Calculated properties

Calculations on a neutral O vacancy in SrLaScTiO6 (space group Pc) (O-rich) with r²SCAN+U yield a formation energy of 6.6 eV.

Calculations on Ru4WSc2Lu (space group R-3m) with r2SCAN yield a shear modulus of 93 GPa and a Young's modulus of 238 GPa.

Calculations on the (1 1 2) Ga4PdRh2 surface (space group P4/mmm) with r²SCAN+rVV10 yield a work function of 4.9 eV.

With an optimally tuned hybrid (PBE-based, with a spin-orbit correction), we obtain for Hf4Au3Na5O12 (space group C2/m) a calculated excess of the least direct gap over the band gap, by the optimally tuned hybrid of 0.00 eV.

With r2SCAN, we obtain for ZnTiB2O6 (space group R-3) a density of 4.21 g/cm³, an energy above competing phases of 40 meV/atom and a cohesive energy of 6.16 eV/atom.

With r2SCAN, we obtain for Hf3CuO (space group Cmcm) a magnetic moment of 0.0 μB per atom.

With HSE06, we obtain for Co2MoHfSi2 (space group Pmc2_1) a calculated band gap of 0.0 eV.

Calculations on Mo2O3 (space group Pbcn) with r²SCAN+U yield a bulk modulus of 210 GPa.

Calculations on the (001) surface of RbAl3Sb2Te2 (space group I-4m2) with r²SCAN+rVV10 yield a semilocal ionisation energy of 2.02 eV and a semilocal electron affinity of 0.51 eV.

With G0W0@r²SCAN (with r²SCAN's spin-orbit coupling added), we obtain for AlBeZnLiS4 (space group I-4) a calculated least direct gap by G0W0 with spin-orbit coupling of 5.12 eV and a calculated excess of the least direct gap over the band gap by G0W0 with spin-orbit coupling of 0.00 eV.

With a search for surface states (r²SCAN), we obtain for MgHfO3 (space group R3c) (remark: may differ on a face or cut of like energy) a calculated part of the gap that surface states fill of 1.68 eV, a calculated reach of filled surface states into the gap of 0.84 eV and a calculated reach of empty surface states into the gap of 0.84 eV.

With r2SCAN, we obtain for SnIn2Rh2 (space group P-3m1) a formation energy of -0.5 eV per atom.

With r2SCAN, we obtain for ScMgTe2 (space group R-3m) a calculated band gap of 0.0 eV.

With r²SCAN+U, we obtain for Y3W3Mo2O20 (space group C2/c) (remark: the magnetic order is undecided) a magnetic moment of 0.0 μB per atom.

Calculations on MgRb4F6 (space group R-3c) with HSE06 yield a calculated band gap of 7.8 eV.

Calculations on Ga7Pt6Na4 (space group Im-3m) with r2SCAN yield a density of 9.83 g/cm³, a cohesive energy of 3.90 eV/atom and a states at Fermi level of 0.338 per eV per atom.

Calculations on Zn3Mg3Te4Se2 (space group P-4m2) with HSE06 yield a calculated band gap of 2.3 eV.

With r2SCAN, we obtain for the (30-2) surface of Pt3AlGeSi (space group P21/c) a surface energy of 1.3 J/m².

Calculations on Ni3Mg10O16 (space group C2/m) with r²SCAN+U yield a bulk modulus of 147 GPa.

With r2SCAN, we obtain for Y3C2 (space group C2/m) a bulk modulus of 79 GPa.

With r²SCAN+rVV10, we obtain for the (1 0 1) AlCd2RbTe4 surface (space group I-42m) (remark: perhaps lowered by a distortion) a surface energy of 0.3 J/m².

Calculations on Ti2ZrSr2O8 (space group P1) with r2SCAN yield a density of 4.98 g/cm³ and a cohesive energy of 6.67 eV/atom.

Calculations on the (0001) surface of LaIrIn (space group P63/mmc) with r2SCAN (remark: on the La side of (0001), C next to La, H to Ir) yield an energy of CH4's fragments side by side in r2SCAN of -0.37 eV.

Calculations on Tl2Cd31Be7S40 (space group P1) with r²SCANh yield a volume of 23 Å³ per atom.